DFT (PBEsol) run on Cr5Sn (P-3m1) finished: enthalpy of formation = 0.20 eV atom⁻¹
r²SCAN+rVV10 run on Cd2BeTe3 (Cc) finished: enthalpy of formation = -0.48 eV atom⁻¹
r²SCAN+U run on AlVBO5 (P21/c) finished: enthalpy of formation = -2.83 eV atom⁻¹
r²SCAN+rVV10 run on Ag4MnO3S (P-1) finished: enthalpy of formation = -0.87 eV atom⁻¹